First-principles data

At the r2SCAN+rVV10 level, Sr2CaSnO (space group P4/mmm) shows an interband ε$_{2}$ at 3 eV of 11 and an interband ε$_{2}$ at 5 eV of 4.7.

According to DFT-r2SCAN, Mg2NiAg (space group P4/mmm) has an interband ε$_{2}$ at 0.5 eV of 51, an interband ε$_{2}$ at 0.75 eV of 21, an interband ε$_{2}$ at 1 eV of 11, an interband ε$_{2}$ at 1.25 eV of 12, an interband ε$_{2}$ at 1.5 eV of 15 and an interband ε$_{2}$ at 2 eV of 21.